DFT results

Formula  Symmetry  Case  Method  r²SCAN-based G₀W₀ offset of the lowest unoccupied d level above the conduction band edge [eV]
CoAl2O4  Fd-3m  start: r²SCAN  spin-polarised G₀W₀@r²SCAN  0.08
Cu3SiO4  I-42m  -  spin-polarised G₀W₀@r²SCAN  0.00
V2TiO4  Fd-3m  start: r²SCAN  spin-polarised G₀W₀@r²SCAN  0.00
BaAg2MnV2O8  P-3  start: r²SCAN  spin-polarised G₀W₀@r²SCAN  0.27
rock-salt MnO  Fm-3m  start: r²SCAN  spin-polarised G₀W₀@r²SCAN  1.78
CrCuO4  Cmcm  -  spin-polarised G₀W₀@r²SCAN  0.00
CuSiO3  Pmma  -  spin-polarised G₀W₀@r²SCAN  0.00
NbCrCa2O6  P21/c  start: r²SCAN  spin-polarised G₀W₀@r²SCAN  0.00